compound; system; theory; remark; result
a-InGaZnO4 obtained at a quenching rate of 3 K ps⁻¹; "O atom (bonded to 2 In and 1 Zn; 2.52 Å from the defect) at interstitial H (charge -1; as a hydroxyl; nearest metals Zn at 2.4 Å, Ga at 2.5 Å, In at 2.6 Å, In at 2.7 Å and Zn at 3.0 Å)"; LAK on r2SCAN geometries; "such values missed their lab check; a learned potential made the glass; it may ionize in a larger cell; metals trap two of the electrons, and in HSE06 such forms are almost never as stable as charge +1; includes a lasting rearrangement of the glass"; quadrupole coupling C_Q of ¹⁷O 3.80 MHz
amorphous In-Ga-Zn-O (In:Ga:Zn = 2:1:2); O atom (bonded to 2 In and 1 Zn at 1.91 to 2.22 Å), defect-free, quenched sample 1; r²SCAN; "such values missed their lab check; a learned potential made the glass"; "quadrupole coupling C_Q of ¹⁷O 3.12 MHz; field-gradient asymmetry η 0.64"
Ga2O3 in the amorphous phase; "O atom (bonded to 3 Ga; 2.61 Å from the defect) at interstitial H (charge +1; as a hydroxyl; nearest metals Ga at 2.4 Å, Ga at 2.4 Å, Ga at 2.7 Å, Ga at 2.7 Å and Ga at 2.7 Å)"; r²SCAN; "such values missed their lab check; a learned potential made the glass"; "quadrupole coupling C_Q of ¹⁷O 5.56 MHz; field-gradient asymmetry η 0.17"
amorphous Ga-Zn oxide (Ga:Zn = 1:2); "O atom (bonded to 3 Zn; to 4 Zn without the defect; 2.41 Å from the defect) at an O vacancy holding one H (charge +1; as H on metal; the missing O was bonded to 2 Ga and 1 Zn; nearest metals Ga at 1.7 Å, Zn at 2.9 Å, Ga at 3.0 Å, Zn at 3.4 Å and Zn at 3.4 Å)"; LAK on r2SCAN geometries; "such values missed their lab check; a learned potential made the glass"; quadrupole coupling C_Q of ¹⁷O 3.11 MHz
amorphous ternary oxide containing indium and zinc in a mole ratio of 1 to 2; O atom (bonded to 2 In and 1 Zn at 2.04 to 2.09 Å), defect-free, quenched sample 1; LAK on r2SCAN geometries; "such values missed their lab check; a learned potential made the glass"; quadrupole coupling C_Q of ¹⁷O 4.20 MHz
amorphous In-Ga-Zn oxide (In:Ga:Zn = 4:2:3); "O atom (bonded to 2 In and 1 Ga; to 1 In and 2 Ga without the defect; 3.43 Å from the defect) at interstitial H (charge +1; as a hydroxyl; nearest metals In at 2.7 Å, Ga at 2.7 Å, In at 2.8 Å, In at 2.8 Å and Ga at 3.2 Å)"; LAK on r2SCAN geometries; "such values missed their lab check; a learned potential made the glass; the sign means little, as η is near 1"; quadrupole coupling C_Q of ¹⁷O -2.24 MHz